Ge1 N8 Si5 (Pm), In$_\text{Si}$ (site 5 of 5), 1 in every 15 substituted by DFT (LDA) (remark: doubtful: it includes the strain energy of another functional's geometry) => substitution energy 6.0 eV
Ca3NAs (Pm-3m) by WC => shear modulus (Hill average) 56.94 GPa, Young's modulus (Hill average) 132.3 GPa, elastic constant C11 153.0 GPa, elastic constant C12 21.23 GPa, elastic constant C44 51.63 GPa
Co1 Ge1 Ni1 Si1 (Pmm2) by PET-OMat-S (machine-learned potential) (remark: doubtful: it relaxed to a cell whose proportions differ from the given one's by over 8%) => bulk modulus 164 GPa
2H-tungsten ditelluride, isolated sheet, 2-layer-thick film by revTPSS => electron affinity 3.7 eV
C1 Hf2 N1 (R$\bar{3}$m), v$_\text{Hf}$ (q = 0), 52-atom supercell, referenced to the pure elements by DFT-r2SCAN (remark: doubtful: it includes the strain energy of another functional's geometry) => formation energy 4.8 eV
ferroelectric sodium nitrite, C$_\text{N}$, 1 in every 8 substituted by DFT-PBEsol => net spin moment of the cell 1 μB, largest spin moment on one atom 0.256 μB
Ta2W2Mo (Cm) by EAM (force field) => shear modulus (Hill average) 108.7 GPa, Young's modulus (Hill average) 284.5 GPa, Poisson's ratio (Hill average) 0.309, longitudinal speed of sound in a polycrystal 4.877 km/s, transverse speed of sound in a polycrystal 2.563 km/s, elastic Debye temperature 334.7 K
HfZr2CN2 (P3m1), neutral N vacancy (next to 6 Zr), 24-atom cell, from the pure elements by DFT-r2SCAN => formation energy 3.6 eV
Bi1 Sb1 Se3 (R3m), isolated sheet, 1 ML by r2SCAN+D3(BJ) (remark: doubtful) => electron affinity 4.8 eV
Al4Zr2C5 (R-3m), Sn substituting for Al (site 2 of 2), 25% Sn by DFT-PBEsol => density of states within about 0.4 eV of the Fermi level 0.108 states/eV per atom
CuTaO3 (Cmcm), neutral O vacancy (3-fold site), 30-atom cell, from the pure elements by DFT-PBE => formation energy 3.9 eV
Li1 Na1 S2 (C2/m) by DFT (LDA) => calculated band gap 1.2 eV
Al1 Ga1 La2 O6 (C2/m) by PBE0 (remark: doubtful: it includes the strain energy of another functional's geometry) => energy of mixing from LaGaO3 and LaAlO3 in the Imma structure 3.821 meV/atom
Al1 Ga2 In1 S6 (R3), v$_\text{S}$ (q = 0) (site 2 of 2), 30-atom supercell, referenced to the pure elements by PBEsol+D3 (remark: doubtful: it includes the strain energy of another functional's geometry) => formation energy 2.6 eV
N1 Nb2 P3 Ta2 (C2) by DFT-PBEsol => mean distance from P to its 6 nearest neighbours 2.475 Å, mean distance from N to its 6 nearest neighbours 2.402 Å
S2 Se2 Sn1 Zr1 (Pm), isolated sheet, 1 ML by PBE+D3(BJ) (remark: doubtful) => work function 6.0 eV
Ba1 Bi2 Mg2 (P$\bar{3}$m1), K$_\text{Ba}$, 1 in every 6 substituted by DFT-PBE => lattice constant a 4.901 Å, lattice constant c 8.346 Å, mean distance from the doped site to its 6 nearest neighbours 3.594 Å, change in volume per atom -0.120 %
cuprite-type silver oxide, (111) surface plane, 8.1 Å thick film by DFT-r2SCAN => electron affinity 4.4 eV
Ag4SO (P-43m) by DFT-PBE => volume 22 Å³/atom
Nb3 Te4 (P6$_{3}$/m), (0001) surface plane, 9.1 Å thick film by DFT-r2SCAN => work function 4.5 eV
Ba1 S1 Se1 (Cc) by DFT-PBEsol (remark: doubtful) => hole mass (harmonic mean over directions) 1.378 m_e
Cl2 H4 Li1 Na1 O2 (Cmcm) by SevenNet-0 (machine-learned potential) => volume 13 Å³/atom
rock-salt indium nitride (Fm$\bar{3}$m), (001) surface plane, 4.7 Å thick film by DFT (LDA) (remark: doubtful) => work function 4.6 eV
Mo2 W1 (Fmmm), (010) surface plane, 11.1 Å thick film by SevenNet-l3i5 (machine-learned potential) => surface energy 2.8 J/m2